Simulation summary

Compound & Space group & Case & Method & Surface energy [J/m^2] \\
\hline
PtNb(1 0 0) slab & #51 & top layer PtNb, then PtNb & r2SCAN & 2.3 \\
NiMg$_{5}$O$_{6}$(1 3 1) slab & #12 & top layer NiMg5O6, then NiMg5O6 & r²SCAN+U & 1.1 \\